Calculated properties

With WC, we obtain for monoclinic Co$_{3}$Bi$_{2}$Te$_{2}$ (No. 12) a density of states within about 0.4 eV of the Fermi level of 0.924 states/eV per atom, a spin polarisation near the Fermi level of -18.43 % and a largest spin moment on one atom of 0.553 μB. With DFT (PBE), we obtain for orthorhombic Ta$_{3}$VO$_{8}$ (No. 65) a density of states within about 0.4 eV of the Fermi level of 0.388 states/eV per atom, a spin polarisation near the Fermi level of 24.79 % and a largest spin moment on one atom of 2.232 μB. With DFT (PBEsol), we obtain for orthorhombic FePO$_{4}$ (ferric phosphate) (No. 63) (ε$_{biax}$ = -1% in the (001) plane) (remark: doubtful: the average over energy may be far from the value at the Fermi level itself, and can even change the other way) a density of states within about 0.4 eV of the Fermi level of 0.261 states/eV per atom and a spin polarisation near the Fermi level of -18.48 %. Calculations on orthorhombic In$_{5}$AlAs$_{4}$N$_{2}$ (No. 25) with LAK yield a density of states within about 0.4 eV of the Fermi level of 0.036 states/eV per atom. With DFT (PBE), we obtain for Fe5ZnO8 (F-43m) (+1.2% uniaxial strain along [110]) (remark: doubtful) a density of states within about 0.4 eV of the Fermi level of 0.508 states/eV per atom. Calculations on orthorhombic Zr$_{3}$NbTi$_{4}$Si$_{8}$ (No. 25) (ε$_{biax}$ = -0.8% in the (001) plane) with DFT (PBEsol) yield a density of states within about 0.4 eV of the Fermi level of 0.581 states/eV per atom. With DFT (PBE), we obtain for HfTiVN3 (P3m1) a density of states within about 0.4 eV of the Fermi level of 0.523 states/eV per atom. Calculations on trigonal TaWCN (No. 157) (in the unit cell of TaNbCN) with DFT (PBE) yield a density of states within about 0.4 eV of the Fermi level of 0.125 states/eV per atom. With DFT (PBE), we obtain for trigonal TaSi$_{5}$C$_{6}$ (No. 156) (ε$_{biax}$ = +3% in the (0001) plane) a density of states within about 0.4 eV of the Fermi level of 0.167 states/eV per atom and a mean in-plane stress, positive in tension of 13.79 GPa. Calculations on Ta5C6 (P63/mcm) (on the lattice of Ta5N6) with DFT (PBE) (remark: doubtful: the average over energy may be far from the value at the Fermi level itself, and can even change the other way) yield a density of states within about 0.4 eV of the Fermi level of 0.350 states/eV per atom. Calculations on Mo5Al3 (I4/mcm) with DFT (LDA) yield a density of states within about 0.4 eV of the Fermi level of 0.584 states/eV per atom. With revPBE, we obtain for monoclinic Co$_{3}$PtSiGe (No. 6) a density of states within about 0.4 eV of the Fermi level of 0.805 states/eV per atom, a spin polarisation near the Fermi level of -37.73 % and a largest spin moment on one atom of 0.968 μB. Calculations on orthorhombic Co$_{2}$NiPt$_{2}$CuAl$_{6}$ (No. 25) with DFT (LDA) yield a density of states within about 0.4 eV of the Fermi level of 0.377 states/eV per atom. With DFT (PBE), we obtain for V3Ti3Al2C4 (P3m1) (+0.75% shear strain between [0001] and [1-100]) a density of states within about 0.4 eV of the Fermi level of 0.445 states/eV per atom, an energy relative to the unstrained cell of 0.291 meV/atom and a shear stress of 1.052 GPa. With DFT (PBE), we obtain for Nb8Ni2GaSi (P422) a density of states within about 0.4 eV of the Fermi level of 0.841 states/eV per atom. With DFT (PBE), we obtain for trigonal MnCo$_{6}$Ni$_{5}$ (No. 156) a density of states within about 0.4 eV of the Fermi level of 1.198 states/eV per atom, a spin polarisation near the Fermi level of -41.89 % and a largest spin moment on one atom of 1.727 μB.